Simulation summary

1. monoclinic MgZnO2 (C2/m): DFT (PBE) d_min(Zn–any atom) 2.155 Å